Simulation summary

Within r²SCAN, AlFe$_2$CrB$_4$ in Pmmm is found to have a B–B nearest-neighbor distance of 1.73 angstrom, a shortest Fe–B distance of 2.13 angstrom, a shortest Cr–B distance of 2.23 angstrom and a shortest Al–B distance of 2.25 angstrom.
Within r²SCAN, Ba2CePaN4 in P2/m is found to have a shortest Pa–N distance of 2.31 angstrom, a shortest Ce–N distance of 2.45 angstrom and a shortest Ba–N distance of 2.88 angstrom.
SmK$_3$F$_6$ in P2$_1$/c was studied in r²SCAN, where its shortest Sm–F distance equals 2.23 angstrom and its shortest K–F distance equals 2.56 angstrom.
KNaVSe3 in C2/c was studied in r²SCAN+rVV10, where its shortest V–Se distance equals 2.28 angstrom, its shortest Na–Se distance equals 2.80 angstrom and its shortest K–Se distance equals 3.41 angstrom.
LaRhGe2 in Immm was studied in r²SCAN, where its shortest Rh–Ge distance equals 2.49 angstrom, its Ge–Ge nearest-neighbor distance equals 2.51 angstrom, its shortest La–Ge distance equals 3.05 angstrom and its shortest La–Rh distance equals 3.23 angstrom.
Within r²SCAN, Al$_2$BiLaO$_6$ in Imm2 is found to have a shortest Al–O distance of 1.88 angstrom, a shortest Bi–O distance of 2.36 angstrom and a shortest La–O distance of 2.41 angstrom.
Within r²SCAN, AlCu$_2$Mg in Fm$\bar{3}$m is found to have a shortest Cu–Al distance of 2.62 angstrom and a shortest Mg–Cu distance of 2.62 angstrom.
dhcp Pd in P6$_3$/mmc was studied in r²SCAN, where its Pd–Pd nearest-neighbor distance equals 2.76 angstrom.